Within PBEsol on HSE06 geometries, Zn_Ge in rutile germanium dioxide (charge -1, spin 1/2, about D2h symmetry, nucleus: O with 3 Ge at 1.87 to 1.91 Å, 4.43 Å from the atom with the most spin, mean of 8 alike) (remark: not a gapped ground state in this method) is found to have a ¹⁷O isotropic hyperfine coupling constant of -1.30 MHz, an anisotropic ¹⁷O hyperfine coupling constant b (A∥ = a + 2b) of -2.83 MHz, a ¹⁷O NQCC of 7.58 MHz and an atomic spin population (Voronoi partitioning) of 0.017 electrons. Within HSE, a Si dangling bond (backed by three Si, a model of the Pb1 centre) with Al in place of the Si near the interface of Si(001)/Si₄O₅N₂ system (located in Si, interface 2 at a distance of 1.1 Å) (remark: one site in one model; a hybrid's energy for a metal is a doubtful reference; not checked against measurements) is found to have a passivation reaction energy (negative if exothermic) exchanging atoms with fcc Al and Si (Fermi level at mid-gap of Si) of -0.14 eV. Within RPBE//r2SCAN+rVV10, the reaction Zr(CO)2* + 4 F* → Zr vacancy + ZrF4(CO)2(g) at a top Zr atom (originally bonded to 6 F) on a-ZrF₄ (periodic surface cell, 1.39 nm² in area) (remark: not checked against measurements; one site of one small amorphous model) is found to have a desorption energy (E_des) of the etch product of 0.89 eV. Within r2SCAN+rVV10, a Cl atom (in Cl3Ti; bonded to Ti) of the adsorbed product of the step TiCl4 → TiCl3* + Cl* on clean W(110) surface (adsorption density 0.88 nm⁻²) (remark: the product may have lower forms) is found to have an interatomic distance between bonded Cl and Ti atoms of 2.22 Å and a height z (z = 0 at the top heavy atom of the adsorbate-free surface) of 3.8 Å. The reaction O-Ni(C5H5)* + H2 → O-NiH* + CpH (co-reactant's ligand exchange; following O-H* + NiCp2 → O-Ni(C5H5)* + CpH; the grafted Ni is bonded to one O of the surface) on alpha-cristobalite SiO₂ (101) surface, single silanol coverage 4.9 /nm² (slab model with a 1.63 nm² lateral cell) was studied in transition-state theory on r2SCAN+rVV10 (remark: this method missed its lab check on barriers; a spin crossing wasn't calculated; the products lie above the transition state), where its log10(rate/s⁻¹) per free site from the gas at 1 Torr, 100 °C equals -6.9, its log10(rate/s⁻¹) per free site from the gas at 1 Torr, 200 °C equals -4.8, its log10(rate/s⁻¹) per free site from the gas at 1 Torr, 300 °C equals -3.5 and its log10(rate/s⁻¹) per free site from the gas at 1 Torr, 400 °C equals -2.5. Within r²SCAN, anatase TiO2 (I41/amd) with Ta on 1.56% of the Ti sites (4.6×10²⁰ cm⁻³) (periodic array of neutral dopants, at the undoped r2SCAN lattice, no spin-orbit coupling) (remark: the same calculation in HSE06 missed its lab check) is found to have a Fermi energy measured from the top of the valence band of 2.795 eV, an optical effective mass of electrons m*_opt of 0.774 mₑ and a Drude plasma frequency of 0.903 eV. Within HSE, Sc on Hf's site next to interstitial Cu in monoclinic HfO2 (space group P21/c) (in its lowest form at each charge) (remark: not checked against measurements) is found to have a (+2/+1) defect level above the top of the valence band of 0.88 eV, a shift per unit pressure of the (+2/+1) defect level measured from the valence band edge, E_T − E_V of -4 meV/GPa and a pressure coefficient of the (+2/+1) transition level relative to the conduction band, as depth below the CBM of 4 meV/GPa. the sublimation 1/2 Al2(CH2SiMe3)4(dmae)2(s) → AlC12H32NOSi2(g) (CH2SiMe3 has SMILES C[Si](C)(C)[CH2-]) (molecular crystal, space group C2/c, Z = 2 in the primitive cell, hypothetical structure based on the In analogue) was studied in PBE0-D4//rev-vdW-DF2 (remark: the same calculation in rev-vdW-DF2 missed its lab check on differences between like compounds), where its energy of sublimation in the static-lattice approximation equals 134.9 kJ mol⁻¹ and its ΔH_sub(298 K) estimated as ΔE_static − 2RT equals 130.0 kJ mol⁻¹. An O atom (of a hydroxyl; neighbours Zn at 2.01 Å (which has 4 O), Zn at 2.14 Å (4 O), In at 2.49 Å (6 O); H at 0.976 Å; 0.98 Å from the defect) at interstitial H (charge +1; as a hydroxyl; nearest metals Zn at 2.4 Å, Zn at 2.4 Å, Zn at 2.6 Å, Zn at 2.6 Å and In at 2.7 Å) in amorphous In-Zn oxide (In:Zn = 1:5) (1 eV broadening, energy scale calibrated to ZnO's measured peak) was studied in LAK with a full core hole on r2SCAN geometries (remark: such values missed their lab check; a learned potential made the glass), where its leading-edge position of the O K-edge XAS at σ_abs = 0.25 Mb equals 533.58 eV, its O K-edge XAS centroid (528–548 eV) equals 538.76 eV, its O K-edge XANES peak energy (peak 1 of 2) equals 535.6 eV and its E_peak (O K-edge XAS, 2nd of 2 peaks) equals 544.9 eV. The band of the Si-H stretch of SiH bonded to three Si (one mode per cell) at the reacting site after the step Ge2H6(g) → Ge2H5* + H* (at neighbouring atoms of two dimers in one row (bare Si and bare Ge)) on Si(001)-2×1 surface without adsorbates (computational cell 2.4 nm² in area) was studied in GGA-PBEsol (remark: not checked against measurements; the product may have lower forms), where its integrated IR absorption intensity per cell, polarised along the surface normal equals 13 km/mol. Within RPBE//r2SCAN+rVV10, initially bare Nb(110), after adsorbing 19.6 N per nm² (0.92 nm² cell) (remark: r2SCAN+rVV10 missed its lab check on level shifts) is found to have a surface work function of 4.48 eV and a ΔWF vs. unmodified surface of 0.09 eV. A Ga atom (bonded to 5 O at 1.82 to 2.08 Å) in amorphous phase of In-Ga-Zn-O with 2:3:1 cation stoichiometry (defect-free quenched configuration #5) was studied in HSE06 on r2SCAN geometries (remark: such values missed their lab check; a learned potential made the glass), where its ⁷¹Ga quadrupole coupling C_Q (eQV_zz/h) equals 19.2 MHz.